DFT results

At the r2SCAN level, LiTaO2 (P63/mmc) shows a shear modulus of 94 GPa and a Young's modulus of 237 GPa.
According to r2SCAN, Sc₂AsS (Pnma) has a shear modulus of 61 GPa and a Young's modulus of 150 GPa.
According to r2SCAN+rVV10, SrMo₂O₅(SeO₃)₂ (P1̄) has a shear modulus of 26 GPa and a Young's modulus of 65 GPa.
According to r2SCAN+rVV10, Sc₉In₃N₂ (P4/mmm) has a shear modulus of 73 GPa and a Young's modulus of 175 GPa.